compound & space group & theory & bulk resistivity times mean free path along the axis where the product is largest [×10⁻¹⁶ Ω m²] \\
\hline
V$_2$C & Pnma & r2SCAN meta-GGA & 35.2 \\